DFT results

As on Ga's site with added H near the interface of Al2O3 on cation-terminated In0.5Ga0.5As(001), 0.6 Å into the In0.5Ga0.5As from interface 1, the upper cation-terminated (001) face of In0.5Ga0.5As against Al2O3
functional: HISS
remark: one site in one model; shallow levels aren't counted; the passivant doesn't stay bonded at the defect; includes a wider rearrangement of the stack
equilibrium charge state with EF = E_VBM of In0.5Ga0.5As: 3 e
thermodynamically stable charge state at EF = E_CBM in In0.5Ga0.5As: 1 e